Calculated properties

SnPbMg$_2$Se$_2$Te$_2$ (P3m1) was studied in WC, where its theoretical smallest direct gap equals 1.405 eV.